DFT results

According to DFT-PBEsol, As segregated at the Σ5 (210)[001] symmetric tilt grain boundary in bcc Mo (one solute per 0.89 nm² of boundary area) (remark: the same calculation in r2SCAN missed its lab check) has a segregation energy from a substitutional site in bulk Mo (negative if bound) (most stable site) of -1.44 eV.
According to LAK on r2SCAN geometries, an O atom (bonded to 3 In and 1 Ga; 2.64 Å from the defect) at interstitial H (charge -1; as H on metal; nearest metals In at 1.8 Å, In at 2.0 Å, Ga at 2.7 Å, In at 3.5 Å and In at 3.6 Å) in In-Ga-O in the amorphous phase (In:Ga at. ratio 2:1) (remark: such values missed their lab check; a learned potential made the glass; usually not the lowest form at this charge; includes a lasting rearrangement of the glass) has a quadrupole coupling C_Q of ¹⁷O of 1.05 MHz.
At the r2SCAN+rVV10 level, ZrO2 (polar orthorhombic Pca2₁) doped with Al on 12.5% of the cation sublattice and charge-balanced by vacancies on 3.12% of O sites ((111) film, +2% biaxial strain, one Zr28Al4O62 SQS) (remark: the polar phase is strongly distorted) shows an effective coordination number of Al of 5.0, a mean bond length of Al of 1.884 Å, an effective coordination number of Zr of 6.3, a mean bond length of Zr of 2.135 Å, an effective coordination number of O of 3.1 and a mean bond length of O of 2.093 Å.
According to BEEF-vdW on rescaled rev-vdW-DF2 geometries, Ge in place of one Si atom 2.1 Å below the Sc-terminated ScSi(010) surface (axes c < a < b) (remark: the same calculation in rev-vdW-DF2 missed its lab check on pure metals; run without spin, though it may be magnetic; reference state: run without spin, though it may be magnetic) has a segregation energy (from the like site 5.4 Å deep, negative if this site is favored) of -0.01 eV.
According to hybrid DFT (HSE06), three-coordinate N bonded to three Ge atoms in place of a dangling-bond Ge near the GeO2/Ge(001) boundary (in the germanium, 0.8 Å away from interface 1) (remark: one site in one model) has a net spin moment (charge state 0) of 0.00 μB, a length of the N atom's shortest bond, to Ge (charge state 0) of 1.907 Å and an intrinsic atomic orbital (IAO) charge of the N atom (charge state 0) of -0.87 e.
According to hybrid DFT (HSE06), a substitutional C impurity neighboring a substitutional P impurity in Ge-I (N↑ − N↓ equivalent to 0 μB at q = +1 and 1 μB at q = 0) (remark: a lower electronic state was found; the pair isn't bound at some charges; one vibration describes it poorly; such values missed their lab check) has a Huang Rhys factor (charge +1, from the geometry of charge 0) of 25, an effective phonon energy (charge +1, along the +1/0 configuration coordinate) of 34 meV and an effective phonon energy (charge 0, along the +1/0 configuration coordinate) of 14 meV.
According to r2SCAN molecular dynamics, one impact of a neutral 15 eV Ar atom on bare Si0.5Ge0.5(100), with buckled dimers (p(2×2)) (incident along the normal, aimed at a point 0.1 Å from the highest Si atom, on a line that passes 0.10 Å from Si 0.9 Å below the top and 1.97 Å from Ge 3.1 Å below the top, slab at 0 K, depths below the host's highest atom, negative above it) (remark: one trajectory, not a mean) has a distance from the projectile to its nearest atom (at 1.3 fs) of 3.89 Å, a distance from the projectile to its nearest atom (at 8.9 fs) of 3.31 Å, a distance from the projectile to its nearest atom (at 16.6 fs) of 2.67 Å, a distance from the projectile to its nearest atom (at 24.6 fs) of 2.04 Å, a distance from the projectile to its nearest atom (at 34.1 fs) of 1.64 Å and a distance from the projectile to its nearest atom (at 36.2 fs) of 1.68 Å.
According to BEEF-vdW on rescaled rev-vdW-DF2 geometries, inward diffusive transport of N at the mixed Co–Si termination of CoSi(100) (N overlayer of areal density 10.3 nm⁻² (8 atoms per cell), most weakly held atom penetrating from its optimal site on the surface to its optimal site no more than 2.15 Å beneath it, remainder left adsorbed) (remark: not checked against measurements; metastable, as a structure with another adatom moved lies over 1 eV lower; a whole plane shifted sideways, so it may depend on the slab's size; the saddle leads to a state with a displaced host atom; not the effective barrier, as the route passes a lower minimum that would trap the atom) has an energy of the saddle point relative to the starting site (without zero-point energy) of 0.09 eV.